Calculated properties

Zr2O (P-3m1), V_O[0], 27-atom cell by PBEsol => density of states within about 0.4 eV of the Fermi energy 0.515 states/eV per atom
MgAl2O4 (I4_1/amd), Pd_Mg, 1 in 4 by vdW-DF-cx => total magnetization of the cell 2 μB, largest local spin magnetic moment μ_spin 1.232 μB